Simulation summary

1. K2MgCl3F (Immm): r²SCAN shifted to the HSE06 gap refractive index at long wavelengths 1.59, electronic permittivity 2.52, refractive index at 589 nm 1.60, birefringence at long wavelengths 0.041, birefringence at 589 nm 0.044, Abbe number 56
2. PrTeCl (P4/nmm): r²SCAN+rVV10 electron effective mass 0.38 m_e
3. MgCu₅ (Cmmm, No. 65): r2SCAN reflectance (450 nm) 50 %, reflectance (550 nm) 68 %, reflectance (633 nm) 84 %, reflectance (650 nm) 87 %
4. Na₂NpCl₆ (P4₂/mnm, No. 136): r²SCAN+rVV10 shifted to the HSE06 gap refractive index at 589 nm (across c) 1.71, refractive index at 589 nm (along c) 1.73
5. SrAg₂Ga (P6₃/mmc, No. 194): r2SCAN reflectance (450 nm) 58 %, reflectance (550 nm) 51 %, reflectance (633 nm) 62 %, reflectance (650 nm) 67 %
6. Y₂InGe (P2₁/m, No. 11): r2SCAN electrons per atom (filled shells, Y 4d) 2.0, band centre from the Fermi level (filled shells, Y 4d) -1.75 eV, electrons per atom (filled shells, In 5s) 1.1, band centre from the Fermi level (filled shells, In 5s) -5.63 eV, electrons per atom (filled shells, In 5p) 2.3, band centre from the Fermi level (filled shells, In 5p) -2.06 eV
7. Y₂Zn₂GeSi (Pmmn, No. 59): r2SCAN volume 19.9 Å³/atom
8. Ni2Rh2Zn (C2/m): r2SCAN elastic constant (C44) 122 GPa, elastic constant (C55) 66.6 GPa, elastic constant (C66) 112 GPa, elastic constant (C15) 39.7 GPa, elastic constant (C25) -4.7 GPa, elastic constant (C35) -16.2 GPa
9. AlCr4Se8 (F-43m): r²SCAN with spin–orbit coupling orbital moments (spins along a, Al) 0.003 μB, orbital moments (spins along a, Cr) -0.017 μB
10. ZnSb₄(NH₃)₆S₇ (P1̄, No. 2): r²SCAN+rVV10 elastic constant (C24) 0.2 GPa, elastic constant (C25) 1.5 GPa, elastic constant (C26) -1.5 GPa, elastic constant (C34) -2.1 GPa, elastic constant (C35) 1.3 GPa, elastic constant (C36) 0.8 GPa
11. BaAg₂SnAs (I4mm, No. 107): r²SCAN+rVV10 nearest neighbours (Sn–As) 2.68 Å, nearest neighbours (Ag–Sn) 2.76 Å, nearest neighbours (Ba–As) 3.51 Å
12. K2AgVCl6 (I4/m): r²SCAN+U+rVV10 magnetic moment 0.00 μB/atom
13. CaCu (Cmcm): r2SCAN plasma frequency 5.00 eV, rms Fermi velocity 6.60 ×10⁵ m/s, resistivity times mean free path 13.9 ×10⁻¹⁶ Ω m², lowest plasma frequency 4.00 eV, highest plasma frequency 6.22 eV, resistivity times mean free path along best axis 9.52 ×10⁻¹⁶ Ω m²
14. Rb2PO3F (Pnma): r2SCAN calculated least direct gap 5.19 eV
15. Sr₂InSn₂ (P4/mnc, No. 128): r2SCAN states at the Fermi level per eV per atom of its element (Sr 4d) 0.20, states at the Fermi level per eV per atom of its element (In 5s) 0.11, states at the Fermi level per eV per atom of its element (In 5p) 0.22, states at the Fermi level per eV per atom of its element (Sn 5s) 0.040, states at the Fermi level per eV per atom of its element (Sn 5p) 0.19
16. PbInCrCl6 (P312): r²SCAN+U+rVV10 sizes of spin moments (with spin-orbit coupling, Cr) 2.77 μB